- structurally distorted (100)-oriented cubic TaN with a bare surface, surface Ta atom (bonded to 5 N, and to O of the adsorbate; 0.7 Å below the adsorbate-free surface's top heavy atom; one of 2 alike) beside intact adsorbed hexafluoroacetylacetone (enol), θ = 0.65 nm⁻²: PBEsol ΔSCF on r²SCAN+rVV10 geometries (remark: its lab check passed, but had no case like this; the thin slab distorts; the surface is metastable, as it has a lower form; the slab is probably too thin, so it may be 0.4 eV off; its calibration, in a metal, may not carry over) core-level Ta 4f7/2 binding energy (from the Fermi level, calibrated to one measured line) 23.90 eV